Computed values

Within r²SCAN+rVV10, a-Hf₀.₅La₀.₃₉Zr₀.₁₁OxNy (N/(N+O) = 0.13) (remark: a learned potential made the glass; this method failed its lab check; its conductivities tend to be low) is found to have an Allen-Feldman thermal conductivity at 100 K of 0.410 W/m-K, an Allen-Feldman thermal conductivity at 150 K of 0.548 W/m-K, an Allen-Feldman thermal conductivity at 200 K of 0.646 W/m-K, an Allen-Feldman thermal conductivity at 250 K of 0.715 W/m-K, an Allen-Feldman thermal conductivity at 400 K of 0.819 W/m-K and an Allen-Feldman thermal conductivity at 500 K of 0.849 W/m-K.

a-B₂O₃-ZnO-SiO₂ (26.6 mol% B₂O₃ and 22.8 mol% SiO₂, balance ZnO) was studied in r²SCAN+rVV10 (remark: a learned potential made the glass; this method failed its lab check; its conductivities tend to be low), where its Allen-Feldman thermal conductivity at 100 K equals 0.373 W/m-K, its Allen-Feldman thermal conductivity at 150 K equals 0.481 W/m-K, its Allen-Feldman thermal conductivity at 200 K equals 0.553 W/m-K, its Allen-Feldman thermal conductivity at 250 K equals 0.605 W/m-K, its Allen-Feldman thermal conductivity at 400 K equals 0.700 W/m-K and its Allen-Feldman thermal conductivity at 500 K equals 0.738 W/m-K.

a-Si₀.₅₉Mg₀.₂₈Zr₀.₀₈Y₀.₀₅OxNy (N/(N+O) = 0.15) was studied in r²SCAN+rVV10 (remark: a learned potential made the glass; this method failed its lab check; its conductivities tend to be low), where its Allen-Feldman thermal conductivity at 600 K equals 1.16 W/m-K.

Within r²SCAN+rVV10, amorphous Si oxynitride with 15% N (remark: a learned potential made the glass; this method failed its lab check; its conductivities tend to be low) is found to have an Allen-Feldman thermal conductivity at 600 K of 1.22 W/m-K.

Within r²SCAN+rVV10, a-Ta₀.₈₅W₀.₁₅O₂.₅₇₅ (remark: a learned potential made the glass; this method failed its lab check; its conductivities tend to be low) is found to have an Allen-Feldman thermal conductivity at 600 K of 0.710 W/m-K.

amorphous Ga68In32 oxide was studied in r²SCAN+rVV10 (remark: a learned potential made the glass; this method failed its lab check; its conductivities tend to be low), where its Allen-Feldman thermal conductivity at 100 K equals 0.459 W/m-K, its Allen-Feldman thermal conductivity at 150 K equals 0.604 W/m-K, its Allen-Feldman thermal conductivity at 200 K equals 0.701 W/m-K, its Allen-Feldman thermal conductivity at 250 K equals 0.769 W/m-K, its Allen-Feldman thermal conductivity at 400 K equals 0.874 W/m-K and its Allen-Feldman thermal conductivity at 500 K equals 0.906 W/m-K.

Within r²SCAN+rVV10, a-As₀.₁Se₀.₆S₀.₃ (remark: a learned potential made the glass; this method failed its lab check; its conductivities tend to be low) is found to have an Allen-Feldman thermal conductivity at 100 K of 0.121 W/m-K, an Allen-Feldman thermal conductivity at 150 K of 0.126 W/m-K, an Allen-Feldman thermal conductivity at 200 K of 0.128 W/m-K, an Allen-Feldman thermal conductivity at 250 K of 0.129 W/m-K, an Allen-Feldman thermal conductivity at 400 K of 0.130 W/m-K and an Allen-Feldman thermal conductivity at 500 K of 0.130 W/m-K.

Within r²SCAN+rVV10, a-Al₂O₃-BaO-B₂O₃ (40.7 mol% Al₂O₃ and 7.4 mol% B₂O₃, balance BaO) (remark: a learned potential made the glass; this method failed its lab check; its conductivities tend to be low) is found to have an Allen-Feldman thermal conductivity at 100 K of 0.325 W/m-K, an Allen-Feldman thermal conductivity at 150 K of 0.437 W/m-K, an Allen-Feldman thermal conductivity at 200 K of 0.515 W/m-K, an Allen-Feldman thermal conductivity at 250 K of 0.570 W/m-K, an Allen-Feldman thermal conductivity at 400 K of 0.659 W/m-K and an Allen-Feldman thermal conductivity at 500 K of 0.688 W/m-K.

Within r²SCAN+rVV10, amorphous As5Se86Te9 (remark: a learned potential made the glass; this method failed its lab check; its conductivities tend to be low) is found to have an Allen-Feldman thermal conductivity at 100 K of 0.126 W/m-K, an Allen-Feldman thermal conductivity at 150 K of 0.131 W/m-K, an Allen-Feldman thermal conductivity at 200 K of 0.133 W/m-K, an Allen-Feldman thermal conductivity at 250 K of 0.134 W/m-K, an Allen-Feldman thermal conductivity at 400 K of 0.135 W/m-K and an Allen-Feldman thermal conductivity at 500 K of 0.136 W/m-K.

a-Zr₀.₇₂Si₀.₂₈O₂ was studied in r²SCAN+rVV10 (remark: a learned potential made the glass; this method failed its lab check; its conductivities tend to be low), where its Allen-Feldman thermal conductivity at 600 K equals 1.04 W/m-K.

a-B₀.₅₈N₀.₂₉C₀.₀₈H₀.₀₅ (ρ = 2.771 g/cm³) was studied in r²SCAN+rVV10 (remark: a learned potential made the glass; this method failed its lab check; its conductivities tend to be low), where its Allen-Feldman thermal conductivity at 100 K equals 0.463 W/m-K, its Allen-Feldman thermal conductivity at 150 K equals 0.869 W/m-K, its Allen-Feldman thermal conductivity at 200 K equals 1.27 W/m-K, its Allen-Feldman thermal conductivity at 250 K equals 1.62 W/m-K, its Allen-Feldman thermal conductivity at 400 K equals 2.33 W/m-K and its Allen-Feldman thermal conductivity at 500 K equals 2.60 W/m-K.

a-Ga₆Ge₃₇Te₅₇ was studied in r²SCAN+rVV10 (remark: a learned potential made the glass; this method failed its lab check; its conductivities tend to be low), where its Allen-Feldman thermal conductivity at 600 K equals 0.161 W/m-K.